Simulation summary

Calculations on the barium niobium silver antimonide BaNbAg2Sb4 (P4mm) with PBEsol yield a DOS near EF (about ±0.2 eV) of 0.400 states/eV per atom.
With r2SCAN, we obtain for BiO2 (P42/mnm) (+3.6% uniaxial strain along [001]) a DOS near EF (about ±0.2 eV) of 0.348 states/eV per atom, a strain energy per atom of 10.39 meV/atom and a uniaxial stress σ (positive in tension) of 6.189 GPa.